cubic PbF₂ by r²SCAN's bands and phonons, by Fröhlich's formula → Fröhlich parameter max(αe, αh) with r²SCAN phonons 10.5